## LiTa3O8 [C2/c], (22-1) surface, ending in O over O, 2 O, O, O and LiTa3, from the bulk band edges
r2SCAN meta-GGA results
ionization energy: 8.01 eV